{"compound": "FeLaSi", "space_group": "P4/nmm", "system": "-1% [110] uniaxial strain", "method": "r²SCAN", "average DOS within approximately ±0.2 eV of the Fermi level [states/eV per atom]": 0.904, "energy difference ΔE with respect to the unstrained lattice [meV/atom]": 1.221, "uniaxial normal stress (compression negative) [GPa]": -1.897}
{"compound": "Co2GeSi", "space_group": "P4/mmm", "method": "WC", "average DOS within approximately ±0.2 eV of the Fermi level [states/eV per atom]": 0.560, "⟨vF⟩ [10⁵ m/s]": 3.585, "spin polarization around the Fermi energy [%]": -16.00, "maximum spin magnetic moment on a single atom [μB]": 0.487}
{"compound": "MoTaS4", "system": "nanosheet, +0.5% in-plane uniaxial strain perpendicular to the shortest lattice vector", "method": "PBEsol", "average DOS within approximately ±0.2 eV of the Fermi level [states/eV per atom]": 0.444, "energy difference ΔE with respect to the unstrained lattice [meV/atom]": 0.197, "in-plane uniaxial stress (+ tensile, − compressive) [N/m]": 0.572}
{"compound": "CaTaO3", "space_group": "Pm-3m", "method": "PBEsol", "average DOS within approximately ±0.2 eV of the Fermi level [states/eV per atom]": 0.226, "polycrystalline shear modulus in the Voigt-Reuss-Hill approximation [GPa]": 58.18, "E_Hill [GPa]": 159.3, "C11 [GPa]": 428.5, "C12 [GPa]": 90.36, "C44 [GPa]": 22.89}
{"compound": "VHfB2", "space_group": "Pmn21", "method": "PBE", "average DOS within approximately ±0.2 eV of the Fermi level [states/eV per atom]": 0.412}
{"compound": "TaNbCo6", "space_group": "P4/mmm", "system": "+2.4% biaxial strain in the (100) plane", "method": "r²SCAN", "average DOS within approximately ±0.2 eV of the Fermi level [states/eV per atom]": 0.796, "energy difference ΔE with respect to the unstrained lattice [meV/atom]": 16.48, "mean in-plane stress σ∥ (positive = tensile) [GPa]": 9.222}
{"compound": "CoPtSi", "space_group": "P63/mmc", "method": "optB88-vdW", "average DOS within approximately ±0.2 eV of the Fermi level [states/eV per atom]": 0.545}
{"compound": "L10 FeNi", "space_group": "P4/mmm", "system": "initially P4/mmm", "experimental value": "Fe0.5Ni0.5 (alloy, Fm-3m): ordered moment 2.54 μB (single crystal, for Fe, 300 K, disordered, neutron scattering)", "method": "PBE", "average DOS within approximately ±0.2 eV of the Fermi level [states/eV per atom]": 0.608, "⟨vF⟩ [10⁵ m/s]": 4.807, "spin polarization around the Fermi energy [%]": -38.00, "maximum spin magnetic moment on a single atom [μB]": 2.600}